{"formula": "Al(NMe2)3 adsorbed on amorphous HfO2 with 6.7 OH per nm²", "case": "coverage 0.84 per nm², intact", "xc": "r2SCAN+rVV10", "remark": "one small patch, and a learned potential made the glass; at best metastable, as a reacted form is lower in r2SCAN+rVV10", "d_min(N_ads-Hf_surf) [Å]": 2.45, "d_min(Al_ads-O_surf) [Å]": 1.82, "shortest donor-H-to-acceptor distance in O-H···N hydrogen bonds from the surface [Å]": 1.54, "largest change in aluminum-nitrogen bond length on adsorption [Å]": 0.133, "largest change in carbon-nitrogen bond length on adsorption [Å]": 0.040, "largest change in carbon-hydrogen bond length on adsorption [Å]": -0.012}
{"formula": "low-density amorphous InGaZnO₄ (5.24 g/cm³)", "case": "Ga atom (bonded to 4 O at 1.80 to 1.90 Å), defect-free, quenched sample 3", "xc": "r²SCAN", "remark": "such values missed their lab check; a learned potential made the glass", "C_Q (e²qQ/h) of ⁷¹Ga [MHz]": 19.3, "η_Q": 0.65}
{"formula": "bixbyite In2O3", "sg": "Ia-3", "case": "Zn on In's site, on the 24d site with 6 O neighbours at a mean 2.19 Å", "xc": "G0W0 from r2SCAN + r2SCAN relaxation energies", "remark": "the host's gap may be too narrow; the carriers probably lie mostly on the host's atoms; not converged with the cell's size; not checked against measurements", "E(2+/+) - E_VBM [eV]": 0.12, "E(0/-) - E_VBM [eV]": 0.92}
{"formula": "gas-phase dissociation BMe2(OiPr)⁺ → BMe(OiPr) + CH3⁺", "xc": "ωB97M-V//ωB97X-D3(BJ)", "remark": "not checked against measurements", "energy of dissociation at 0 K [eV]": 4.80}
{"formula": "GaN", "case": "N self-interstitial (Nᵢ), net spin 1 μB at charge +2 and 2 μB at charge +1", "xc": "DD-r2SCAN", "E(2+/+) - E_VBM [eV]": 0.44, "E_CBM - E(2+/+) [eV]": 3.25}
{"formula": "clean Si(001) 2×1 surface, four-dimer cell", "case": "reaction Si2H6(g) → Si2H5* + H* (dissociative adsorption) at the two atoms of one dimer (bare Si and bare Si), 1.18 nm² cell", "xc": "transition-state theory on HSE06-D3(BJ)//r2SCAN+rVV10", "remark": "r2SCAN+rVV10 missed its lab check on barriers", "common logarithm of the barrier-crossing frequency per free site, in s⁻¹, from the gas at 1 Torr and 600 °C": 4.4, "common logarithm of the barrier-crossing frequency per free site, in s⁻¹, from the gas at 1 Torr and 800 °C": 3.9, "common logarithm of the barrier-crossing frequency per free site, in s⁻¹, from the gas at 1 Torr and 1000 °C": 3.6, "log₁₀ of the first-order rate constant for reaction from the adsorbed state, in s⁻¹, at 400 °C": 11.1, "log₁₀ of the first-order rate constant for reaction from the adsorbed state, in s⁻¹, at 600 °C": 11.3, "log₁₀ of the first-order rate constant for reaction from the adsorbed state, in s⁻¹, at 800 °C": 11.4}
{"formula": "am-SiO₂ with a surface OH concentration of 4.1 per nm²", "case": "O atom (in a molecule with no bond to the surface; bonded to C; accepting an H bond from O) of intact adsorbed EtCOOH, coverage 0.69 per nm²", "xc": "r2SCAN+rVV10", "remark": "one small patch, and a learned potential made the glass; the surface is metastable, as it has a lower form", "oxygen–carbon bond length [Å]": 1.22, "acceptor···H separation in the H bond accepted from O–H [Å]": 1.72, "height z (z = 0 at the top heavy atom of the adsorbate-free surface) [Å]": -0.5}
{"formula": "bare Ru(0001)", "case": "Ru atom (bonded to 4 O, and to Ru of the surface) of intact adsorbed RuO4, coverage 0.99 per nm²", "xc": "RPBE ΔSCF on r2SCAN+rVV10 geometries", "remark": "not checked against measurements; partly dissociated, with a bond stretched by over 18%; at best metastable, as a reacted form is lower; less sure for a transition metal in a compound", "Ru 3d5/2 BE shift from Ru with 4 bonded O neighbors in RuO₄ vapor (WF of the adsorbate-free surface added) [eV]": -8.82}